Relaxed structures from a DFT study of a Si vacancy near the interface of HfSiO4 on Si(001)

They can include metastable forms and reference structures, such as a clean host or a free molecule. Learned potentials proposed many of the starting structures, and made any amorphous part.

A periodic cell (H4Hf19O88Si122, charge -1, net moment 1 μB), relaxed in r2SCAN:
233
Lattice="10.8885 0 0 0 10.8885 0 -1.2979 0.0441 32.6726" pbc="T T T"
O 1.262 3.937 0.081
O 3.65 6.825 0.089
O 9.3 1.431 0.155
Si 4.876 5.771 0.449
Si 5.665 10.242 0.445
Si 0.298 5.216 0.476
Si 8.153 2.498 0.647
Si 7.481 8.655 0.637
Si 10.399 0.347 0.714
Si 2.592 7.926 0.73
Si 2.336 2.883 0.769
Si 6.528 1.235 1.779
Si 9.378 4.178 1.754
Si 6.511 6.873 1.811
Si 3.899 4.151 1.926
Si 3.887 9.531 1.865
Si 9.238 9.57 1.907
Si 1.096 1.413 2.068
Si 1.154 6.726 2.074
Si 7.957 5.495 3.122
Si 5.251 2.687 3.177
Si 10.616 8.175 3.249
Si 7.904 0.029 3.303
Si 10.636 2.849 3.317
Si 5.177 8.154 3.297
Si 2.526 10.89 3.26
Si 2.561 5.435 3.407
Si 6.621 4.094 4.524
Si 3.872 1.385 4.615
Si 9.276 1.429 4.628
Si 9.274 6.814 4.614
Si 1.142 9.524 4.601
Si 1.142 4.105 4.716
Si 3.879 6.833 4.723
Si 6.557 9.53 4.651
Si -0.221 0.034 5.941
Si 5.211 0.021 6.006
Si 2.511 2.722 6.019
Si 7.938 2.784 5.985
Si 5.278 5.439 5.973
Si -0.21 5.498 6.032
Si 2.488 8.2 6.03
Si 7.925 8.16 5.996
Si 6.582 1.407 7.338
Si 3.888 4.113 7.347
Si 9.315 9.544 7.306
Si 1.134 1.358 7.357
Si 9.299 4.131 7.372
Si 1.172 6.843 7.426
Si 6.591 6.797 7.392
Si 3.858 9.545 7.398
Si 2.485 0.014 8.742
Si -0.216 2.751 8.702
Si 5.229 2.765 8.709
Si -0.25 8.195 8.722
Si 7.939 10.893 8.656
Si 2.616 5.499 8.784
Si 7.954 5.466 8.777
Si 5.24 8.175 8.766
Si 9.304 1.332 10.012
Si 1.16 4.141 10.042
Si 3.864 1.416 10.05
Si 6.586 4.077 10.13
Si 9.233 6.918 10.128
Si 1.141 9.505 10.089
Si 6.637 9.539 10.09
Si 4.045 6.793 10.281
Si 5.219 0.036 11.375
Si 7.918 2.624 11.393
Si 2.536 2.807 11.4
Si -0.246 5.504 11.364
Si -0.258 10.881 11.395
Si 2.506 8.147 11.473
Si 7.775 8.117 11.591
Si 5.535 5.437 11.777
Si 1.092 1.445 12.625
Si 9.193 4.144 12.614
Si 3.845 9.608 12.738
Si 9.221 9.554 12.75
Si 6.505 1.345 12.85
Si 3.885 4.119 12.844
Si 1.08 6.81 12.821
Si 7.486 5.418 13.654
Si -0.264 2.825 13.935
Si 2.394 0.068 14.002
Si -0.369 8.164 14.125
Si 5.221 8.337 14.12
Si 2.49 5.489 14.185
Si 7.872 10.861 14.201
Si 5.118 2.694 14.251
Si 8.846 6.776 15.14
Si 9.318 1.464 15.281
Si 1.034 4.104 15.419
Si 1.114 9.56 15.381
Si 3.619 1.373 15.517
Si 6.572 4.096 15.461
Si 3.893 6.917 15.466
Si 6.518 9.54 15.698
Si -0.652 5.367 16.423
Si -0.135 0.214 16.603
Si 8.323 2.995 16.733
Si 5.593 5.864 16.654
Si 7.275 7.534 16.812
Si 2.744 8.531 16.759
Si 4.877 10.808 16.823
Si 1.979 2.485 16.884
O 9.318 4.238 17.19
O 0.879 1.3 17.401
O 0.03 6.402 17.49
O 3.831 9.644 17.541
H 9.961 10.363 17.616
H 5.217 5.491 18.042
O 5.308 0.856 18.112
O 8.149 2.109 18.074
O 2.056 8.194 18.221
O 2.348 3.017 18.372
O 7.646 7.487 18.425
Hf 0.502 7.203 19.187
O 3.097 0.65 19.611
Si 4.727 1.012 19.601
O 9.856 8.576 19.741
O -0.371 0.467 19.82
Hf 3.149 9.407 19.798
Hf 8.781 1.748 19.916
Hf 1.461 2.09 19.936
O 9.78 5.887 19.965
O -0.175 3.257 20.109
O 4.094 7.725 20.057
O 5.031 2.451 20.246
O 4.257 5.044 20.231
O 1.864 6.241 20.188
O 7.463 0.399 20.274
Hf 8.201 7.281 20.303
O 1.221 9.233 20.259
O 8.275 3.654 20.45
O 5.152 10.537 20.445
Si -0.276 9.853 20.472
Si 9.677 4.399 20.691
Si 3.414 6.366 20.671
Si 4.163 3.624 20.997
O 2.628 3.162 21.084
O 7.538 8.976 21.219
Si 6.573 10.357 21.398
O 7.009 6.213 21.616
O 1.337 0.946 21.871
O 3.114 9.75 22.015
O -0.655 9.893 22.04
O 9.288 1.652 22.088
O 9.936 4.743 22.265
O 3.479 6.583 22.256
O 9.241 7.362 22.319
O 4.832 3.895 22.488
O 6.875 0.538 22.631
O 5.684 9.231 22.572
Si 2.623 0.284 22.683
O 3.795 1.339 22.907
Si 7.973 1.646 23.097
Hf 7.285 7.994 23.145
Si 9.617 6.04 23.192
Hf -0.222 0.386 23.285
O 7.265 3.079 23.337
Hf 6.512 5.031 23.278
Hf 4.057 8.181 23.265
O 5.668 6.936 23.827
O 8.203 5.883 24.02
O 2.024 7.988 24.006
O 1.815 10.885 24.077
Hf 4.558 2.667 24.171
O -0.012 6.187 24.175
O 8.857 0.975 24.333
O 7.809 9.102 24.636
Si 1.296 6.809 24.87
O -0.268 10.009 24.934
O 5.666 1.296 25
O 3.94 9.173 25.14
O 5.61 4.373 25.154
O 2.399 5.655 25.196
O 3.005 3.11 25.312
Hf 1.718 9.421 25.701
Hf 8.827 10.292 25.768
Si 2.519 4.383 26.194
O 0.932 7.67 26.194
Si 5.893 1.078 26.562
Si 4.504 9.24 26.665
O 7.426 0.654 26.91
O 9.817 1.159 26.942
O 1.066 4.26 26.932
O 5.636 8.14 27.044
O 5.04 10.705 27.045
Hf 5.705 4.402 27.187
O 1.196 10.627 27.192
O 5.612 2.473 27.297
O 3.586 4.606 27.428
O 8.977 9.16 27.391
O 3.145 9.082 27.514
O 7.626 4.695 27.718
Si 0.197 0.762 27.807
O 1.126 1.998 28.391
O 5.194 6.12 28.637
Si 5.799 7.63 28.602
Hf 8.401 1.074 28.664
Hf 0.602 4.081 28.779
O 9.571 3.192 28.874
Si 8.477 8.872 28.892
O 3.539 0.828 29.047
Si 8.647 4.584 28.969
O 7.385 7.66 28.972
O -0.921 5.596 29.051
O -0.592 0.282 29.176
O 7.839 10.245 29.458
Si 2.312 1.678 29.565
O 5.251 3.782 29.56
O 1.625 5.7 29.644
O 4.912 8.548 29.572
Hf 3.692 5.026 29.706
Hf 3.358 9.764 29.666
O 7.181 2.059 29.78
O -1.085 8.49 29.817
O 2.413 3.291 29.881
O 1.624 8.764 29.917
O 7.727 4.542 30.314
Si 6.56 3.384 30.434
Hf 0.186 7.001 30.401
O 1.583 0.653 30.601
Hf 0.201 10.085 30.738
O 3.997 5.378 31.591
O 3.876 10.249 31.562
O -0.921 6.078 31.73
H 6.616 8.296 31.942
O 6.156 3.18 31.976
O 0.438 8.406 32.056
O -1.007 10.779 32.064
H 1.742 2.224 32.348

A periodic cell (H4Hf19O88Si122, charge -1, net moment 1 μB), relaxed in r2SCAN:
233
Lattice="10.8885 0 0 0 10.8885 0 -1.2979 0.0441 32.6726" pbc="T T T"
O 1.227 3.954 0.104
O 3.613 6.834 0.086
O 9.274 1.445 0.166
Si 4.842 5.784 0.446
Si 0.266 5.238 0.482
Si 5.63 10.254 0.456
Si 8.123 2.512 0.647
Si 10.374 0.358 0.71
Si 2.561 7.94 0.731
Si 7.448 8.671 0.657
Si 2.305 2.901 0.783
Si 6.495 1.258 1.784
Si 9.34 4.197 1.76
Si 6.466 6.888 1.821
Si 3.868 4.174 1.936
Si 3.849 9.542 1.879
Si 9.207 9.594 1.916
Si 1.062 1.427 2.073
Si 1.119 6.751 2.08
Si 7.909 5.51 3.128
Si 5.218 2.712 3.187
Si 2.488 0.019 3.271
Si 7.873 0.056 3.31
Si 10.6 2.865 3.323
Si 5.138 8.168 3.316
Si 10.582 8.2 3.258
Si 2.525 5.46 3.413
Si 3.831 1.415 4.619
Si 9.242 1.452 4.647
Si 6.585 4.111 4.552
Si 9.216 6.846 4.604
Si 1.099 9.553 4.62
Si 1.103 4.132 4.718
Si 3.838 6.845 4.748
Si 6.514 9.566 4.653
Si 5.174 0.064 6.013
Si 10.628 0.062 5.976
Si 2.471 2.748 6.027
Si 7.903 2.797 6.016
Si 5.234 5.446 6.009
Si 10.609 5.525 6.006
Si 2.451 8.232 6.042
Si 7.879 8.202 5.996
Si 9.248 9.582 7.336
Si 1.102 1.399 7.383
Si 6.543 1.426 7.382
Si 3.853 4.096 7.388
Si 9.267 4.16 7.384
Si 6.546 6.849 7.391
Si 1.086 6.87 7.382
Si 3.821 9.601 7.401
Si 7.885 0.033 8.733
Si -0.254 2.786 8.734
Si 2.496 5.511 8.709
Si -0.285 8.24 8.712
Si 2.469 0.071 8.771
Si 5.206 2.754 8.799
Si 7.907 5.513 8.757
Si 5.189 8.231 8.764
Si 9.227 1.423 10.066
Si 1.15 4.156 10.071
Si 6.538 4.187 10.146
Si 3.825 6.874 10.124
Si 9.248 6.904 10.099
Si 1.07 9.593 10.072
Si 3.873 1.36 10.186
Si 6.545 9.579 10.183
Si -0.283 0.081 11.408
Si 2.571 2.85 11.445
Si -0.257 5.521 11.382
Si 2.4 8.221 11.43
Si 7.86 2.751 11.458
Si 5.227 5.596 11.549
Si 7.929 8.235 11.548
Si 5.159 10.834 11.662
Si 1.172 1.438 12.641
Si 9.326 4.102 12.689
Si 1.054 6.869 12.782
Si 6.488 1.474 12.935
Si 3.893 4.225 12.898
Si 9.286 9.654 12.852
Si 6.675 6.833 13.005
Si 3.687 9.383 13.014
Si -0.071 2.861 13.937
Si 2.413 0.121 14.077
Si 8.063 5.382 14.143
Si 7.919 0.135 14.223
Si 2.557 5.697 14.163
Si -0.268 8.239 14.182
Si 5.213 2.925 14.396
Si 3.807 7.672 14.874
Si 6.103 7.694 15.209
Si 9.388 1.63 15.261
Si 1.163 4.216 15.416
Si 3.693 1.467 15.53
Si 9.114 7.005 15.471
Si 1.053 9.738 15.486
Si 6.71 4.283 15.788
Si 6.845 9.79 15.897
Si -0.476 5.431 16.543
Si -0.189 0.385 16.661
Si 2.748 8.734 16.739
Si 8.439 3.076 16.8
Si 4.993 10.896 16.839
Si 2.05 2.563 16.908
Si 6.269 6.284 17.132
O 9.478 4.28 17.262
O 0.889 1.434 17.45
O 3.904 9.75 17.537
O 0.433 6.218 17.634
H 4.876 6.221 17.662
H 9.871 10.566 17.654
O 5.336 0.977 18.126
O 8.271 2.104 18.076
O 2.199 8.185 18.2
O 2.452 3.055 18.399
O 7.214 6.706 18.448
Hf 0.586 7.203 19.254
O 3.114 0.651 19.62
Si 4.739 1.034 19.611
O 9.814 8.524 19.655
O -0.362 0.437 19.805
Hf 3.184 9.403 19.795
Hf 8.818 1.72 19.923
Hf 1.493 2.089 19.906
O 9.801 5.868 19.926
O -0.149 3.232 20.081
O 4.152 7.748 20.134
O 7.511 0.342 20.233
O 4.292 5.047 20.238
Hf 8.109 7.124 20.18
O 1.206 9.207 20.193
O 5.054 2.447 20.299
O 1.919 6.292 20.311
O 8.304 3.638 20.443
Si -0.316 9.801 20.406
O 5.172 10.528 20.404
Si 9.711 4.378 20.657
Si 3.487 6.375 20.727
Si 4.172 3.629 21.011
O 2.637 3.164 21.085
O 7.486 8.871 21.076
Si 6.602 10.303 21.332
O 7.015 6.15 21.601
O 1.34 0.931 21.85
O 3.125 9.74 21.997
O -0.671 9.849 21.986
O 9.304 1.631 22.086
O 9.999 4.718 22.226
O 9.243 7.313 22.25
O 3.576 6.546 22.316
O 4.831 3.896 22.508
O 5.72 9.21 22.537
O 6.908 0.481 22.579
Si 2.624 0.272 22.662
O 3.796 1.324 22.904
Si 7.974 1.603 23.08
Si 9.65 6.015 23.142
Hf 7.328 7.958 23.067
Hf -0.224 0.338 23.239
O 7.249 3.028 23.332
Hf 6.53 5.004 23.298
Hf 4.11 8.183 23.272
O 5.732 6.934 23.831
O 8.249 5.827 23.982
O 2.062 7.98 23.989
O 0.02 6.191 24.124
O 1.815 10.861 24.053
Hf 4.563 2.646 24.165
O 8.857 0.927 24.312
O 7.863 9.055 24.572
Si 1.321 6.799 24.839
O -0.258 9.977 24.911
O 5.662 1.262 24.991
O 3.959 9.168 25.149
O 5.624 4.356 25.162
O 2.413 5.639 25.185
O 3.017 3.094 25.317
Hf 1.719 9.411 25.676
Hf 8.832 10.247 25.737
Si 2.525 4.372 26.187
O 0.947 7.656 26.165
Si 5.9 1.056 26.553
Si 4.505 9.235 26.679
O 7.431 0.615 26.885
O 9.816 1.146 26.921
O 1.07 4.254 26.924
O 5.64 8.139 27.061
O 5.033 10.703 27.065
Hf 5.707 4.387 27.19
O 1.205 10.625 27.167
O 5.642 2.456 27.29
O 3.588 4.595 27.428
O 8.972 9.124 27.373
O 3.148 9.068 27.529
O 7.623 4.699 27.721
Si 0.2 0.754 27.784
O 1.12 1.99 28.384
Hf 8.4 1.064 28.635
O 5.186 6.115 28.647
Si 5.796 7.623 28.616
Hf 0.6 4.077 28.768
O 9.57 3.19 28.859
Si 8.475 8.858 28.878
Si 8.646 4.58 28.969
O 7.382 7.648 28.985
O 3.519 0.815 29.065
O -0.923 5.593 29.057
O -0.593 0.267 29.152
O 7.841 10.237 29.435
Si 2.291 1.673 29.572
O 5.247 3.771 29.554
O 1.621 5.7 29.64
O 4.91 8.539 29.592
Hf 3.687 5.019 29.703
Hf 3.352 9.748 29.665
O 7.187 2.047 29.77
O -1.089 8.485 29.809
O 2.402 3.287 29.879
O 1.61 8.767 29.925
O 7.727 4.527 30.314
Si 6.559 3.369 30.423
Hf 0.179 7.001 30.4
O 1.549 0.672 30.619
Hf 0.18 10.093 30.736
O 3.973 5.382 31.594
O 3.847 10.245 31.574
O -0.939 6.093 31.735
O 6.139 3.176 31.964
H 6.582 8.31 31.962
O 0.411 8.422 32.059
O -1.039 10.789 32.057
H 1.712 2.247 32.36

A periodic cell (H4Hf19O88Si122, charge -1, net moment 1 μB), relaxed in r2SCAN:
233
Lattice="10.8885 0 0 0 10.8885 0 -1.2979 0.0441 32.6726" pbc="T T T"
O 9.243 1.404 0.143
O 1.193 3.917 0.076
O 3.58 6.793 0.073
Si 4.819 5.754 0.436
Si 0.247 5.212 0.459
Si 5.619 10.223 0.452
Si 8.104 2.48 0.634
Si 7.423 8.625 0.636
Si 10.35 0.323 0.688
Si 2.545 7.91 0.726
Si 2.269 2.864 0.759
Si 9.322 4.161 1.743
Si 6.475 1.22 1.769
Si 6.441 6.846 1.805
Si 3.838 4.13 1.908
Si 3.836 9.502 1.869
Si 9.185 9.549 1.887
Si 1.033 1.388 2.055
Si 1.096 6.713 2.065
Si 7.874 5.46 3.104
Si 5.179 2.661 3.161
Si 10.546 8.151 3.235
Si 2.454 10.858 3.246
Si 10.568 2.818 3.305
Si 5.114 8.114 3.3
Si 7.847 10.891 3.288
Si 2.493 5.406 3.39
Si 6.547 4.057 4.519
Si 3.794 1.359 4.591
Si 9.211 1.398 4.623
Si 9.176 6.794 4.579
Si 1.065 9.499 4.592
Si 6.489 9.505 4.631
Si 1.071 4.078 4.698
Si 3.809 6.787 4.723
Si 2.429 2.68 6.002
Si 7.858 2.738 5.979
Si 5.194 5.378 5.982
Si 10.561 5.465 5.972
Si 7.846 8.14 5.985
Si 2.412 8.168 6.006
Si 5.131 10.88 5.973
Si 10.594 10.891 5.95
Si 6.501 1.348 7.325
Si 9.221 4.095 7.348
Si 1.04 6.806 7.337
Si 9.227 9.521 7.318
Si 1.061 1.332 7.365
Si 3.809 4.023 7.359
Si 6.502 6.775 7.365
Si 3.771 9.537 7.367
Si 5.147 2.638 8.742
Si -0.31 2.718 8.702
Si 2.424 5.431 8.659
Si 7.861 5.433 8.732
Si -0.299 8.175 8.693
Si 5.128 8.155 8.718
Si 7.85 10.871 8.686
Si 2.416 10.877 8.755
Si 9.191 1.354 10.049
Si 1.086 4.08 10.04
Si 6.491 4.043 10.067
Si 3.735 6.798 10.059
Si 9.224 6.831 10.053
Si 1.045 9.511 10.096
Si 6.5 9.518 10.094
Si 3.814 1.27 10.168
Si 7.812 2.665 11.448
Si 2.483 2.757 11.416
Si 5.117 5.436 11.381
Si -0.299 5.46 11.366
Si 7.88 8.184 11.447
Si -0.34 10.89 11.407
Si 2.387 8.137 11.473
Si 5.132 10.725 11.611
Si 1.112 1.346 12.664
Si 9.246 4.073 12.67
Si 6.508 6.755 12.692
Si 3.782 4.162 12.832
Si 0.994 6.791 12.806
Si 9.184 9.595 12.839
Si 6.448 1.336 12.895
Si 3.79 9.228 13.05
Si -0.174 2.794 13.966
Si 7.854 5.403 14.024
Si 2.429 10.889 14.07
Si 5.113 2.793 14.232
Si 2.515 5.647 14.188
Si -0.344 8.213 14.164
Si 7.817 10.907 14.283
Si 4.023 7.509 14.937
Si 9.264 1.572 15.288
Si 1.095 4.17 15.4
Si 9.025 6.897 15.393
Si 3.648 1.425 15.506
Si 1.039 9.652 15.476
Si 6.502 4.206 15.562
Si 6.458 9.583 15.681
Si 5.532 6.249 16.302
Si -0.535 5.389 16.526
Si -0.214 0.34 16.641
Si 2.801 8.679 16.722
Si 8.288 3.097 16.79
Si 4.961 10.909 16.826
Si 2.008 2.54 16.868
Si 7.307 7.714 16.853
O 9.341 4.295 17.224
O 0.869 1.394 17.385
H 4.636 6.04 17.486
O 0.282 6.276 17.616
O 3.842 9.794 17.567
H 9.89 10.515 17.674
O 5.343 0.981 18.118
O 8.169 2.171 18.102
O 2.254 8.114 18.176
O 2.407 3.053 18.356
O 7.61 7.523 18.476
Hf 0.643 7.252 19.222
Si 4.787 1.091 19.614
O 3.162 0.725 19.655
O 9.939 8.616 19.723
O -0.306 0.537 19.817
Hf 3.265 9.467 19.766
Hf 8.845 1.809 19.926
Hf 1.531 2.161 19.941
O 9.854 5.954 19.986
O -0.11 3.321 20.118
O 4.196 7.799 20.135
O 1.31 9.319 20.131
O 4.35 5.113 20.23
O 7.537 0.451 20.28
O 5.112 2.516 20.277
O 1.957 6.325 20.292
Hf 8.274 7.335 20.312
Si -0.194 9.909 20.427
O 5.225 10.594 20.428
O 8.341 3.717 20.46
Si 9.743 4.462 20.701
Si 3.523 6.428 20.72
Si 4.237 3.695 21.003
O 2.698 3.246 21.077
O 7.619 9.036 21.231
Si 6.643 10.411 21.396
O 7.073 6.274 21.637
O 1.394 1.019 21.874
O 3.162 9.802 22.003
O -0.532 9.926 22.006
O 9.346 1.698 22.093
O 9.996 4.793 22.278
O 3.599 6.599 22.31
O 9.306 7.418 22.345
O 4.892 3.956 22.501
O 6.928 0.596 22.63
O 5.746 9.286 22.563
Si 2.678 0.337 22.67
O 3.851 1.39 22.899
Si 8.027 1.7 23.102
Hf 7.348 8.048 23.147
Si 9.674 6.087 23.208
Hf -0.165 0.427 23.267
Hf 6.566 5.093 23.294
Hf 4.123 8.243 23.265
O 7.321 3.132 23.351
O 5.739 7.004 23.854
O 8.262 5.926 24.037
O 2.082 8.024 24
O 1.869 0.042 24.066
Hf 4.606 2.714 24.168
O 0.044 6.224 24.192
O 8.913 1.019 24.331
O 7.851 9.162 24.64
Si 1.355 6.851 24.871
O -0.217 10.049 24.92
O 5.7 1.33 24.997
O 3.985 9.224 25.144
O 5.648 4.42 25.164
O 2.447 5.692 25.211
O 3.044 3.144 25.307
Hf 1.758 9.468 25.683
Hf 8.88 10.341 25.762
Si 2.547 4.408 26.193
O 0.987 7.718 26.191
Si 5.926 1.114 26.558
Si 4.542 9.28 26.67
O 7.462 0.694 26.902
O -1.037 1.192 26.943
O 1.09 4.277 26.925
O 5.664 8.173 27.05
O 5.078 10.744 27.057
Hf 5.728 4.435 27.189
O 1.229 10.65 27.193
O 5.637 2.506 27.294
O 3.603 4.624 27.439
O 9.002 9.194 27.384
O 3.183 9.116 27.519
O 7.645 4.716 27.732
Si 0.226 0.782 27.807
O 1.147 2.018 28.397
O 5.209 6.148 28.639
Si 5.818 7.657 28.606
Hf 8.424 1.097 28.661
Hf 0.618 4.097 28.77
O 9.587 3.206 28.883
Si 8.496 8.896 28.879
Si 8.661 4.596 28.984
O 7.406 7.683 28.97
O 3.553 0.843 29.07
O -0.91 5.609 29.056
O -0.57 0.294 29.17
O 7.859 10.266 29.452
Si 2.323 1.696 29.58
O 5.263 3.806 29.553
O 1.632 5.718 29.635
O 4.932 8.571 29.581
Hf 3.7 5.045 29.692
Hf 3.364 9.77 29.654
O 7.19 2.071 29.772
O -1.07 8.504 29.805
O 2.424 3.31 29.89
O 1.628 8.774 29.922
O 7.738 4.545 30.328
Si 6.563 3.392 30.427
Hf 0.185 7.009 30.399
O 1.581 0.675 30.61
Hf 0.206 10.098 30.735
O 3.978 5.382 31.588
O 3.844 10.237 31.57
O -0.937 6.083 31.723
H 6.546 8.261 31.94
O 6.128 3.174 31.96
O -1.04 10.778 32.041
O 0.41 8.418 32.055
H 1.673 2.205 32.339

A periodic cell (H4Hf19O88Si122), relaxed in r2SCAN:
233
Lattice="10.8885 0 0 0 10.8885 0 -1.2979 0.0441 32.6726" pbc="T T T"
O 1.221 3.958 0.103
O 3.611 6.839 0.088
O 9.268 1.452 0.165
Si 4.839 5.788 0.445
Si 0.261 5.243 0.478
Si 5.627 10.259 0.459
Si 8.117 2.519 0.642
Si 10.369 0.364 0.706
Si 2.558 7.945 0.73
Si 7.445 8.675 0.653
Si 2.299 2.905 0.778
Si 6.491 1.264 1.781
Si 9.335 4.203 1.755
Si 6.462 6.893 1.819
Si 3.863 4.178 1.931
Si 3.845 9.547 1.878
Si 9.204 9.599 1.912
Si 1.057 1.432 2.071
Si 1.115 6.756 2.077
Si 7.904 5.516 3.123
Si 5.213 2.717 3.182
Si 2.483 0.024 3.267
Si 7.869 0.061 3.305
Si 10.594 2.871 3.318
Si 5.134 8.173 3.312
Si 10.578 8.205 3.252
Si 2.52 5.463 3.407
Si 6.58 4.116 4.545
Si 3.826 1.419 4.612
Si 9.237 1.457 4.641
Si 9.211 6.853 4.598
Si 1.094 9.557 4.614
Si 6.51 9.572 4.647
Si 1.098 4.137 4.711
Si 3.833 6.849 4.741
Si 5.17 0.07 6.005
Si 10.622 0.066 5.968
Si 2.466 2.753 6.017
Si 7.898 2.802 6.008
Si 5.229 5.451 6.001
Si 10.604 5.53 5.997
Si 2.446 8.236 6.033
Si 7.874 8.209 5.989
Si 9.242 9.589 7.33
Si 1.098 1.403 7.372
Si 6.538 1.431 7.374
Si 3.848 4.1 7.379
Si 9.262 4.165 7.373
Si 1.081 6.875 7.372
Si 6.54 6.854 7.38
Si 3.818 9.604 7.389
Si 7.88 0.042 8.728
Si -0.258 2.792 8.72
Si 2.49 5.515 8.699
Si 7.899 5.516 8.744
Si -0.29 8.245 8.702
Si 2.468 0.075 8.755
Si 5.199 2.758 8.789
Si 5.184 8.236 8.754
Si 9.227 1.435 10.056
Si 1.145 4.158 10.058
Si 6.532 4.19 10.133
Si 3.821 6.876 10.112
Si 9.239 6.908 10.083
Si 1.071 9.598 10.053
Si 3.866 1.362 10.174
Si 6.538 9.583 10.172
Si -0.274 0.092 11.385
Si 2.563 2.853 11.436
Si -0.27 5.522 11.365
Si 2.396 8.225 11.416
Si 7.858 2.763 11.453
Si 5.215 5.59 11.538
Si 7.923 8.236 11.534
Si 5.151 10.836 11.654
Si 1.171 1.443 12.635
Si 9.326 4.113 12.69
Si 1.048 6.861 12.755
Si 9.291 9.664 12.815
Si 6.477 1.484 12.918
Si 3.886 4.218 12.891
Si 6.66 6.833 12.984
Si 3.675 9.389 13.006
Si -0.085 2.857 13.934
Si 2.418 0.133 14.077
Si 7.935 0.144 14.186
Si 8.037 5.385 14.15
Si 2.536 5.691 14.151
Si -0.237 8.281 14.156
Si 5.217 2.928 14.396
Si 3.747 7.664 14.876
Si 6.028 7.646 15.167
Si 9.38 1.63 15.266
Si 1.16 4.206 15.402
Si 9.193 6.993 15.423
Si 3.722 1.457 15.527
Si 1.068 9.753 15.493
Si 6.703 4.273 15.806
Si 6.846 9.738 15.79
Si -0.465 5.42 16.606
Si -0.198 0.38 16.66
Si 8.432 3.063 16.817
Si 2.743 8.731 16.764
Si 2.053 2.547 16.931
Si 5.028 10.855 16.866
Si 6.245 6.269 17.142
O 9.467 4.276 17.28
O 0.886 1.425 17.433
O 3.933 9.722 17.527
O 0.467 6.195 17.664
H 4.849 6.229 17.662
H 9.865 10.559 17.654
O 5.367 0.941 18.137
O 8.277 2.081 18.08
O 2.18 8.203 18.218
O 2.451 3.041 18.412
O 7.215 6.706 18.424
Hf 0.589 7.197 19.294
O 3.124 0.64 19.609
Si 4.749 1.02 19.62
O 9.816 8.519 19.661
O -0.354 0.423 19.81
Hf 8.824 1.701 19.94
O 9.802 5.859 19.923
Hf 3.182 9.4 19.859
Hf 1.502 2.083 19.951
O -0.136 3.228 20.086
O 4.161 7.739 20.123
O 7.511 0.329 20.238
O 4.3 5.038 20.239
Hf 8.101 7.112 20.196
O 1.203 9.185 20.234
O 5.059 2.441 20.289
O 1.931 6.291 20.333
O 8.312 3.626 20.431
Si -0.319 9.791 20.426
O 5.172 10.521 20.423
Si 9.714 4.37 20.659
Si 3.506 6.37 20.738
Si 4.191 3.624 21.02
O 2.653 3.162 21.102
O 7.487 8.861 21.081
Si 6.607 10.295 21.352
O 7.013 6.139 21.597
O 1.353 0.919 21.854
O 3.133 9.735 22.011
O -0.681 9.847 22.001
O 9.313 1.625 22.084
O 10 4.71 22.226
O 9.249 7.302 22.228
O 3.605 6.544 22.322
O 4.85 3.884 22.513
O 6.917 0.485 22.586
O 5.73 9.206 22.551
Si 2.634 0.269 22.683
O 3.805 1.322 22.905
Si 7.989 1.603 23.087
Si 9.661 6.014 23.136
Hf 7.344 7.951 23.082
Hf -0.218 0.328 23.263
O 7.284 3.037 23.335
Hf 6.541 4.991 23.321
Hf 4.133 8.171 23.304
O 5.749 6.932 23.85
O 8.257 5.844 23.979
O 2.082 7.978 23.997
O 0.032 6.201 24.109
O 1.82 10.861 24.067
Hf 4.552 2.648 24.183
O 8.873 0.927 24.316
O 7.878 9.061 24.568
Si 1.331 6.798 24.839
O -0.252 9.973 24.922
O 5.663 1.269 24.994
O 5.624 4.352 25.161
O 2.417 5.631 25.18
O 3.971 9.175 25.157
O 3.006 3.088 25.328
Hf 1.73 9.405 25.699
Hf 8.838 10.248 25.754
Si 2.519 4.372 26.195
O 0.952 7.649 26.167
Si 5.903 1.062 26.557
Si 4.512 9.242 26.689
O 7.433 0.617 26.886
O 9.816 1.142 26.922
O 1.063 4.263 26.927
O 5.647 8.148 27.069
O 5.033 10.713 27.071
Hf 5.705 4.393 27.204
O 1.198 10.617 27.181
O 5.645 2.462 27.29
O 3.585 4.597 27.43
O 8.967 9.116 27.378
O 3.147 9.071 27.525
O 7.62 4.707 27.726
Si 0.198 0.756 27.791
O 1.12 1.994 28.382
Hf 8.397 1.071 28.641
O 5.179 6.122 28.649
Si 5.794 7.628 28.625
Hf 0.596 4.081 28.772
O 9.567 3.195 28.859
Si 8.471 8.86 28.886
Si 8.645 4.586 28.973
O 7.379 7.651 29
O 3.521 0.819 29.064
O -0.924 5.598 29.061
O -0.598 0.277 29.159
O 7.838 10.242 29.435
O 5.248 3.781 29.546
Si 2.293 1.677 29.571
O 1.619 5.704 29.642
O 4.904 8.546 29.595
Hf 3.68 5.026 29.705
Hf 3.347 9.756 29.673
O 7.181 2.051 29.773
O -1.091 8.492 29.814
O 2.401 3.291 29.88
O 1.607 8.77 29.926
O 7.726 4.532 30.318
Si 6.556 3.376 30.422
Hf 0.178 7.007 30.399
O 1.552 0.672 30.616
Hf 0.179 10.098 30.737
O 3.973 5.385 31.596
O 3.843 10.252 31.579
O -0.943 6.101 31.736
O 6.13 3.183 31.962
H 6.577 8.313 31.959
O 0.408 8.429 32.062
O -1.04 10.796 32.058
H 1.705 2.247 32.356
